DFT results

At the PBEsol on HSE06 bands+SOC level, 2H-SiC (at 10 GPa) (remark: doubtful) shows an electron mobility perpendicular to the c axis at room temperature of 1394 cm² V⁻¹ s⁻¹. Experimentally, SiC (4H, P63mc) at ambient pressure has an electron mobility of 1000 cm²/(V s) (in the basal plane).